DFT results

Compound	Functional	Work of separation [J m-2]	Minimum atom–atom distance between film and substrate [Å]	Potential step due to the interface dipole [eV]
ScAlN2(010) (Pmc21) [wurtzite (10-10)]/SeO2(100) (P42/mbc) interface	r2SCAN+rVV10	1.38	1.88	-3.77
Fm-3m Li2S(110) on P4mm PbTiO3(100)	r2SCAN+rVV10	1.12	2.06	0.683